Computed values

When an O atom (neighbours Ga at 1.95 Å (which has 4 O), In at 2.16 Å (5 O), In at 2.25 Å (5 O), In at 2.34 Å (6 O)) in InGaZnO$_{4}$ (amorphous, quench rate = 3 K/ps) (defect-free, quenched sample 7, 1 eV broadening, energy scale calibrated to ZnO's measured peak) is calculated with r2SCAN with half a core hole (remark: not checked against measurements; a learned potential made the glass), the O K-edge absorption intensity at the top of peak 1 of 2 (as a cross section) is 1.35 Mb and the peak absorption cross section at the oxygen K edge (2nd peak out of 2) is 0.86 Mb.